Calculated properties

[r2SCAN meta-GGA] orthorhombic CsGeB3O7 [#33], (120) surface plane: ionization potential = 5.91 eV
[DFT (PBEsol)] CoTi2O5 [Cmcm], (023) surface: ionization potential = 4.84 eV
[r2SCAN meta-GGA] tetragonal CuIn3Sb2Se2 [#115], (001) surface plane: ionization potential = 5.58 eV
[r2SCAN meta-GGA] orthorhombic YAlN2 [#26], (110) surface plane: ionization potential = 3.36 eV
[r2SCAN meta-GGA] triclinic Ag2CrF8 [#2], (10-1) surface plane: ionization potential = 8.49 eV
[r2SCAN meta-GGA] orthorhombic thallium tetrachlorogallate [#62], (001) surface plane: ionization potential = 8.02 eV
[r2SCAN meta-GGA] BaLaInO4 [Pca21], (100) surface: ionization potential = 4.17 eV
[r2SCAN meta-GGA] CdAlSbTe [Pca21], (010) surface: ionization potential = 5.09 eV
[r2SCAN meta-GGA] monoclinic SrCaCoN2 [#12], (20-1) surface plane: ionization potential = 1.41 eV
[r2SCAN meta-GGA] yttrium gallium garnet (Y3Ga5O12), (110) surface plane: ionization potential = 5.93 eV
[r2SCAN+rVV10] sillenite-type Bi12AlO20, (301) surface plane: ionization potential = 5.30 eV
[r2SCAN meta-GGA] orthorhombic LiCuCO3 [#73], (010) surface plane: ionization potential = 5.19 eV
[r2SCAN+rVV10] tetragonal CsLaNb2O7 [#123], (001) surface plane: ionization potential = 4.14 eV
[r2SCAN+rVV10] RhAsS [P213], (100) surface: ionization potential = 5.22 eV
[r2SCAN meta-GGA] monoclinic HgAuSeF [#11], (101) surface plane: ionization potential = 6.29 eV
[r2SCAN meta-GGA] orthorhombic CdInSbTe [#31], (010) surface plane: ionization potential = 4.92 eV